Simulation summary

Formula, Symmetry, Theory, Result
Ba₆AgAu₅, Immm, r2SCAN, "luminous transmittance T_lum for a 10 nm thin film 52 %; hyperbolic bandwidth 0.00 eV; mean ε2 over 800–2500 nm (interband only, no Drude term) 4.3"
Hf₂VPt₉, P4/mmm, r2SCAN, partial DOS of Hf 5d states at EF per eV and Hf atom 0.099; partial DOS of V 3d states at EF per eV and V atom 0.83; partial DOS of Pt 5d states at EF per eV and Pt atom 0.33
TlBeCrS₃, Cmcm, HSE06, theoretical smallest direct gap 1.83 eV; bandgap calculated with spin–orbit coupling (SOC) 1.68 eV
Ba2Ca5, R-3m, r2SCAN, number of interstitial electrons per formula unit 0.11
Rb₂LiSbF₆, Fm3̄m, HSE06, theoretical smallest direct gap 5.78 eV; bandgap calculated with spin–orbit coupling (SOC) 5.07 eV; theoretical Eg^dir (with SOC) 5.62 eV
Ba8RhPt2In, P2/m, r2SCAN, partial DOS of Ba 5d states at EF per eV and Ba atom 0.53; partial DOS of Rh 4d states at EF per eV and Rh atom 0.096; partial DOS of Pt 5d states at EF per eV and Pt atom 0.047; partial DOS of In 5s states at EF per eV and In atom 0.027; partial DOS of In 5p states at EF per eV and In atom 1.10
AsI₃, P3̄1m, r2SCAN+rVV10, DOS effective mass md* of the conduction band 1.9 m_0; Nc at 300 K 6.8e+19 cm⁻³; E_CB2 − E_CB1 0.01 eV; effective mass of holes 1.3 m_0; valence-band density-of-states effective mass 4.8 m_0; effective density of states in the valence band at 300 K 2.7e+20 cm⁻³
Rb₂NdSmS₄, P2/m, r2SCAN+rVV10, me* (4° from c*) 0.72 m_0; effective electron mass m*e (⊥ to that direction) 0.52 m_0
Y₆GaAs₂Se₃, C2/m, r2SCAN, volume-normalized absorption cross section of a small nanosphere in water (400–700 nm) 16 μm²/μm³; volume-normalized absorption cross section of a small nanosphere in water (700–1350 nm) 12 μm²/μm³
Rb2UOS3, Immm, r2SCAN+rVV10, first-neighbor distance r(U–O) 2.09 Å; first-neighbor distance r(U–S) 2.48 Å; first-neighbor distance r(Rb–S) 3.36 Å
V₂Pt₉Ga, P4/mmm, r2SCAN, average V Bader charge 1.44 e; average Pt Bader charge -0.42 e; average Ga Bader charge 0.95 e
Sc₄Pt₂Ag, R3̄m, r2SCAN, bulk elastic modulus 109 GPa
Au2ZnGa8, C2/m, r2SCAN, partial DOS of Au 5d states at EF per eV and Au atom 0.076; partial DOS of Zn 3d states at EF per eV and Zn atom 0.011; partial DOS of Ga 4s states at EF per eV and Ga atom 0.072; partial DOS of Ga 4p states at EF per eV and Ga atom 0.28
FeOF, P2₁, r2SCAN+U, magnetic moment 0.00 Bohr magnetons per atom
Fe₂Rh₄Pt₃, P1̄, r2SCAN, partial DOS of Fe 3d states at EF per eV and Fe atom 0.57; partial DOS of Rh 4d states at EF per eV and Rh atom 1.44; partial DOS of Pt 5d states at EF per eV and Pt atom 0.77
Ba₂YPd₄Sn₃, P4̄m2, r2SCAN, real part ε1 of the complex permittivity for 633 nm light -3.1; imaginary part of the relative permittivity at 633 nm 9.6